Simulation summary

When KHfO₅As in C2/c is calculated with r²SCAN, the electron effective mass is 0.54 m_e.

We ran r²SCAN on Al₂Pd₂Mg in P4/mbm and found that its worst-axis resistivity scaling figure of merit ρ_0 × λ is 16.3 ×10⁻¹⁶ Ω m².